Calculated properties

formula; space group; theory; 11 component of the elastic stiffness tensor in Voigt notation [GPa]; 12 component of the elastic stiffness tensor in Voigt notation [GPa]; 13 component of the elastic stiffness tensor in Voigt notation [GPa]; 33 component of the elastic stiffness tensor in Voigt notation [GPa]; 44 component of the elastic stiffness tensor in Voigt notation [GPa]; 14 component of the elastic stiffness tensor in Voigt notation [GPa]
Pt2AgAu; #166; r2SCAN; 320; 149; 140; 265; 29.6; 10.8